Computed values

NiRhPdGa (F-43m, #216), (001) in-plane biaxial strain of +1%; TM; density of states within about 0.2 eV of the Fermi level: 0.971 states/eV per atom; mean Fermi velocity: 1.886 10⁵ m/s; spin polarisation near the Fermi level: -75.21 %; largest spin moment on one atom: 0.716 μB
Ag₇Ni₂ (Fmmm, #69); DFT-PBEsol; density of states within about 0.2 eV of the Fermi level: 0.509 states/eV per atom; energy relative to the I4/mmm structure: 16.56 meV/atom
MgHf2N (C2/m); DFT-PBEsol (remark: doubtful: it relaxed to a cell whose proportions differ from the given one's by over 8%); density of states within about 0.2 eV of the Fermi level: 0.637 states/eV per atom; mean Fermi velocity: 3.448 10⁵ m/s
Y2TaNbSn2 (P-4m2), +3% shear strain between [110] and [001]; r2SCAN+SOC; density of states within about 0.2 eV of the Fermi level: 0.964 states/eV per atom; energy relative to the unstrained cell: 3.402 meV/atom; shear stress: 1.529 GPa
Nb5Ag (Cmmm), -0.8% uniaxial strain along [001]; DFT-PBEsol; density of states within about 0.2 eV of the Fermi level: 0.935 states/eV per atom; energy relative to the unstrained cell: 0.526 meV/atom; uniaxial stress, positive in tension: -1.307 GPa
Cd4SnSe2Te3 (R3m); DFT (r2SCAN); density of states within about 0.2 eV of the Fermi level: 0.133 states/eV per atom
AgAu3Sb (C2/c); DFT (LDA); density of states within about 0.2 eV of the Fermi level: 0.366 states/eV per atom
Fe₄Co₂PdNi (P4mm, #99), under 2 GPa; DFT (LDA); density of states within about 0.2 eV of the Fermi level: 1.000 states/eV per atom; spin polarisation near the Fermi level: -67.20 %; largest spin moment on one atom: 2.753 μB
Ba₂TaSnO₆ (P4/mmm, #123); DFT (r2SCAN); density of states within about 0.2 eV of the Fermi level: 0.099 states/eV per atom
Ti₃V₃Ir₂ (R32, #155); hybrid DFT (HSE06); density of states within about 0.2 eV of the Fermi level: 0.573 states/eV per atom
MoNi₅Al₄ (P4/mmm, #123), (001) in-plane biaxial strain of +0.5%; MS2; density of states within about 0.2 eV of the Fermi level: 0.614 states/eV per atom
HfTiTa₂Si₄ (Pmmm, #47), using the HfTiV₂Si₄ cell parameters; hybrid DFT (HSE06); density of states within about 0.2 eV of the Fermi level: 0.337 states/eV per atom
Co₃CuAl₄ (P3m1, #156); hybrid DFT (HSE06); density of states within about 0.2 eV of the Fermi level: 0.256 states/eV per atom; spin polarisation near the Fermi level: 21.01 %; largest spin moment on one atom: 2.026 μB
Al₃As₂Sb (Immm, #71); DFT (r2SCAN); density of states within about 0.2 eV of the Fermi level: 0.284 states/eV per atom
Rh₂Pd₃ (R-3m, #166), uniaxial strain ε = +0.8% along [1-100]; DFT-PBEsol; density of states within about 0.2 eV of the Fermi level: 1.710 states/eV per atom; energy relative to the unstrained cell: 0.625 meV/atom; uniaxial stress, positive in tension: 1.991 GPa
Nb₈Re (I4/mmm, #139), under 16 GPa; hybrid DFT (HSE06); density of states within about 0.2 eV of the Fermi level: 0.867 states/eV per atom
Nb₃Cu (Pm-3n, #223); DFT-PBEsol; density of states within about 0.2 eV of the Fermi level: 1.377 states/eV per atom; shear modulus (Hill average): 72.12 GPa; Young's modulus (Hill average): 191.3 GPa; elastic constant C11: 332.4 GPa; elastic constant C12: 109.2 GPa; elastic constant C44: 53.46 GPa
Cs₂CuNiCl₆ (P-3m1, #164), using the Rb₂CuNiCl₆ cell parameters; WC; density of states within about 0.2 eV of the Fermi level: 0.446 states/eV per atom; spin polarisation near the Fermi level: 90.43 %; largest spin moment on one atom: 1.363 μB
MgCoSn₂ (Cmcm, #63), using the MgIrSn₂ cell parameters; DFT (r2SCAN); density of states within about 0.2 eV of the Fermi level: 0.393 states/eV per atom
Ti₅W (P6/mmm, #191); DFT (r2SCAN); density of states within about 0.2 eV of the Fermi level: 0.979 states/eV per atom
SrRh4P3 (P4/mmm); HSEsol; density of states within about 0.2 eV of the Fermi level: 0.239 states/eV per atom
Hf3Ru4Zn (R-3m), +3% biaxial strain in the (0001) plane; DFT (r2SCAN); density of states within about 0.2 eV of the Fermi level: 0.433 states/eV per atom; energy relative to the unstrained cell: 29.56 meV/atom; mean in-plane stress, positive in tension: 9.593 GPa
SrCaAu₂Pb₂ (P-3m1, #164), using the SrCaAu₂Sn₂ cell parameters; DFT (r2SCAN); density of states within about 0.2 eV of the Fermi level: 0.301 states/eV per atom
Hf₇AlN₂ (Fm-3m, #225), using the Ti₇AlN₂ cell parameters; DFT (r2SCAN); density of states within about 0.2 eV of the Fermi level: 0.646 states/eV per atom; shear modulus (Hill average): 135.5 GPa; Young's modulus (Hill average): 359.2 GPa; elastic constant C11: 568.9 GPa; elastic constant C12: 230.8 GPa; elastic constant C44: 116.8 GPa
Ti₃IrCu₂Al₃ (P-62m, #189), under 12 GPa; r2SCAN-L; density of states within about 0.2 eV of the Fermi level: 0.757 states/eV per atom
KNi₂Sb₂P₂ (Immm, #71), +4.5% shear, axes [010] and [001]; optB88-vdW; density of states within about 0.2 eV of the Fermi level: 0.420 states/eV per atom
NbAg₂ (P6/mmm, #191), +3.38% shear, axes [0001] and [1-100]; DFT (LDA); density of states within about 0.2 eV of the Fermi level: 0.308 states/eV per atom; mean Fermi velocity: 5.144 10⁵ m/s; energy relative to the unstrained cell: 2.547 meV/atom; shear stress: 1.487 GPa
VCr5 (Cmmm); DFT (r2SCAN); density of states within about 0.2 eV of the Fermi level: 0.534 states/eV per atom
LaZnSi₂ (P2₁/m, #11), uniaxial strain ε = +0.75% along [100]; AM05; density of states within about 0.2 eV of the Fermi level: 0.364 states/eV per atom
Sc₂Ru₆C (Fm-3m, #225); AM05; density of states within about 0.2 eV of the Fermi level: 1.448 states/eV per atom
WAl₂Mo₂C₅ (R3m, #160); DFT-PBEsol; density of states within about 0.2 eV of the Fermi level: 0.372 states/eV per atom
GeSnO₂Cl₂ (P4mm, #99); rev-vdW-DF2; density of states within about 0.2 eV of the Fermi level: 0.457 states/eV per atom